DFT results

crystal; symmetry; system; method; lattice constant a [Å]; lattice constant c [Å]; density [g/cm³]; mean distance to the nearest neighbour [Å]; shortest distance from Mn to its first shell of neighbours [Å]; longest distance from Mn to its first shell of neighbours [Å]
Ba2La2MnO6; I4/mmm; -0.5% uniaxial strain parallel to [110]; PBEsol; 3.772; 25.37; 6.472; 2.263; 1.886; 1.886